First-principles data

| formula | space group | theory | calculated excess of the least direct gap over the band gap by G0W0, before the exciton [eV] |
|---|---|---|---|
| cubic BN | - | G0W0@r2SCAN | 4.97 |
| cubic perovskite TiCaO3 | - | G0W0@r2SCAN | 0.51 |
| Re2PdO8 | C222_1, orthorhombic | G0W0@r2SCAN | 0.02 |
| Zn2AsN3 | Cmc21 | G0W0@r2SCAN | 0.12 |
| NbTa3Tl2O11 | C2/c, monoclinic | G0W0@r2SCAN | 0.05 |
| AcKS2 | R-3m, rhombohedral | G0W0@r2SCAN | 0.13 |
| NbTiAuCaO6 | R3, rhombohedral | G0W0@r2SCAN | 0.30 |
| TaTiCaNaO6 | Pc, monoclinic | G0W0@r2SCAN | 0.03 |
| Se4S2O6F2 | C2/m, monoclinic | G0W0@r2SCAN | 0.00 |
| ordered Sn0.5Si0.5F3 | R-3m, rhombohedral | G0W0@r2SCAN | 0.29 |
| zircon-type YAsO4 | I4_1/amd, tetragonal | G0W0@r2SCAN | 0.00 |
| LaAlN2 | P21/c | G0W0@r2SCAN | 0.13 |